DFT results

* ZnMnSn$_{2}$O$_{6}$ in #146: r²SCAN+U distance between the nearest tin and oxygen atoms 2.03 Å, distance between the nearest zinc and oxygen atoms 2.04 Å, distance between the nearest manganese and oxygen atoms 2.11 Å
* CaCTeO$_{5}$ in #61: r2SCAN distance between the nearest carbon and oxygen atoms 1.27 Å, distance between the nearest tellurium and oxygen atoms 1.84 Å, distance between the nearest calcium and oxygen atoms 2.37 Å
* K$_{2}$S$_{2}$O$_{7}$ (potassium pyrosulfate) in #15: r2SCAN distance between the nearest sulfur and oxygen atoms 1.44 Å, distance between the nearest potassium and oxygen atoms 2.71 Å
* Bi3Mn4O12(NO3) in P312: r²SCAN+U+rVV10 distance between the nearest nitrogen and oxygen atoms 1.25 Å, distance between the nearest manganese and oxygen atoms 1.85 Å, distance between the nearest bismuth and oxygen atoms 2.12 Å
* CoPTe in #31: r2SCAN distance between the nearest cobalt and phosphorus atoms 2.28 Å, distance between the nearest cobalt and tellurium atoms 2.50 Å
* CuN$_{3}$ (copper(I) azide) in #141: r²SCAN+rVV10 shortest N–N bond length 1.18 Å, distance between the nearest copper and nitrogen atoms 1.92 Å
* La$_{2}$TeI$_{2}$ in #166: r²SCAN+rVV10 distance between the nearest lanthanum and tellurium atoms 3.16 Å, distance between the nearest lanthanum and iodine atoms 3.30 Å
* olivine MgFeSiO$_{4}$: r²SCAN+U distance between the nearest silicon and oxygen atoms 1.61 Å, distance between the nearest magnesium and oxygen atoms 2.06 Å, distance between the nearest iron and oxygen atoms 2.07 Å
* Ca$_{4}$MgSe$_{5}$ in #166: r²SCAN+rVV10 distance between the nearest magnesium and selenium atoms 2.80 Å, distance between the nearest calcium and selenium atoms 2.93 Å
* LiBeP in #129: r2SCAN distance between the nearest beryllium and phosphorus atoms 2.23 Å, distance between the nearest lithium and phosphorus atoms 2.58 Å
* Er$_{2}$(SeO$_{3}$)$_{3}$ (erbium selenite) in #2: r2SCAN distance between the nearest selenium and oxygen atoms 1.66 Å, distance between the nearest erbium and oxygen atoms 2.17 Å
* TlIO$_{3}$ (thallium(I) iodate) in #160: r2SCAN distance between the nearest iodine and oxygen atoms 1.82 Å, distance between the nearest thallium and oxygen atoms 2.93 Å
* Li$_{2}$CN$_{2}$ (lithium cyanamide) in #139: r2SCAN distance between the nearest carbon and nitrogen atoms 1.23 Å, distance between the nearest lithium and nitrogen atoms 2.06 Å
* Sr$_{4}$CuZnW$_{2}$O$_{12}$ in #83: r2SCAN distance between the nearest tungsten and oxygen atoms 1.91 Å, distance between the nearest copper and oxygen atoms 2.00 Å, distance between the nearest zinc and oxygen atoms 2.03 Å, distance between the nearest strontium and oxygen atoms 2.59 Å
* NiMnO$_{2}$F$_{2}$ in #13: r²SCAN+U distance between the nearest manganese and oxygen atoms 1.81 Å, distance between the nearest nickel and oxygen atoms 1.97 Å, distance between the nearest manganese and fluorine atoms 1.98 Å
* SrNi$_{2}$P$_{4}$ in #70: r2SCAN distance between the nearest nickel and phosphorus atoms 2.19 Å, distance between the nearest strontium and phosphorus atoms 3.12 Å
* AgCuAl$_{2}$Se$_{4}$ in #121: r2SCAN distance between the nearest aluminum and selenium atoms 2.42 Å, distance between the nearest copper and selenium atoms 2.42 Å, distance between the nearest silver and selenium atoms 2.61 Å
* MgMnP$_{2}$O$_{7}$ in #5: r²SCAN+U distance between the nearest phosphorus and oxygen atoms 1.51 Å, distance between the nearest magnesium and oxygen atoms 2.04 Å, distance between the nearest manganese and oxygen atoms 2.12 Å
* LiTiSi$_{2}$O$_{6}$ in #15: r²SCAN+U distance between the nearest silicon and oxygen atoms 1.60 Å, distance between the nearest titanium and oxygen atoms 1.97 Å, distance between the nearest lithium and oxygen atoms 2.02 Å
* ZnFeAlO4 in Imma: r²SCAN+U distance between the nearest aluminum and oxygen atoms 1.91 Å, distance between the nearest zinc and oxygen atoms 1.96 Å, distance between the nearest iron and oxygen atoms 2.01 Å
* Ni$_{2}$GaO$_{2}$(BO$_{3}$) ludwigite: r²SCAN+U distance between the nearest boron and oxygen atoms 1.37 Å, distance between the nearest gallium and oxygen atoms 1.93 Å, distance between the nearest nickel and oxygen atoms 1.97 Å
* BaTiO$_{3}$ (barium titanate) in #20: r2SCAN distance between the nearest titanium and oxygen atoms 1.86 Å, distance between the nearest barium and oxygen atoms 2.80 Å
* BaPt$_{2}$O$_{6}$ in #162: r2SCAN distance between the nearest platinum and oxygen atoms 1.98 Å, distance between the nearest barium and oxygen atoms 2.67 Å
* chalcopyrite zinc silicon nitride: r2SCAN distance between the nearest silicon and nitrogen atoms 1.75 Å, distance between the nearest zinc and nitrogen atoms 2.04 Å